Simulation summary

We ran DFT (r2SCAN) on CeCm5N6 (C2/m) and found that its computed band gap is 0.00 eV.
We ran DFT (r2SCAN) on Ca2Pt4Zn3In (P-4m2, no. 115) and found that its elastic constant (C11) is 127 GPa, its elastic constant (C12) is 76.3 GPa, its elastic constant (C13) is 101 GPa, its elastic constant (C33) is 167 GPa, its elastic constant (C44) is 23.5 GPa and its elastic constant (C66) is 34.1 GPa.
When NaIF6 (R-3, no. 148) is calculated with DFT (r2SCAN), the mean Bader charge (Na) is 0.92 e, the mean Bader charge (I) is 3.13 e and the mean Bader charge (F) is -0.68 e.
We ran DFT (r2SCAN) on TlPdTc2O8 (P-1) and found that its distance to the next valence band of its spin is 0.71 eV.